Task: estimate the HSE06+rVV10 on r²SCAN+rVV10 geometries result for one Ag atom on free-standing monolayer 1T-TiS2 with two S vacancies, one in each face and as close as they can be (remark: not checked against measurements; the empty opening is metastable).
Answer: penetration barrier through the sheet from the landing site 1.21 eV

Q: What does PBEsol ΔSCF on r²SCAN+rVV10 geometries give for a C atom (bonded to 2 F and C, and to O of the surface) of intact adsorbed hexafluorobutadiene on hydroxylated monoclinic HfO2 (-111) facet with 2.3 terminal OH and 2.3 μ-OH groups per nm² (coverage 0.76 per nm²) (remark: not checked against measurements; a bond of the surface opens)?
A: The ΔBE(C 1s) vs. C bonded to 2 F and C in C4F6(g) is -0.65 eV.